Crystal & System & Functional & Remark & Increase in resistance-area product over the clean boundary [fΩ m²] & Area-specific resistance [fΩ m²] & R̄ [%] & Landauer conductance divided by cross-sectional area [×10¹⁵ S/m²] \\
\hline
Ru-decorated Σ3(110) twist GB in bcc-Mo & substituting for Mo, 2.37 solute atoms per nm² & LAK + Landauer transport & the same calculation in r2SCAN missed its lab check on pure metals' clean boundaries; may not be converged & 0.006 & 0.798 & 47.0 & 0.5891 \\
F at the Σ3 (111)[1$\bar{1}$0] STGB in bcc W & interstitial, 5.75 solute atoms per nm² & r²SCAN + Landauer transport & this method missed its lab check on pure metals' clean boundaries; the solute changed the boundary's structure; may not be converged & 0.3 & 1.78 & 60.0 & 0.3380 \\
Mg solute at the fcc Ir Σ3 (111)[1$\bar{1}$0] STGB (coherent twin) & substituting for Ir, 3.12 solute atoms per nm² & PBEsol + spin-orbit coupling + Landauer transport & the same calculation in r2SCAN missed its lab check on pure metals' clean boundaries; may not be converged & 0.283 & 0.421 & 43.3 & 1.029 \\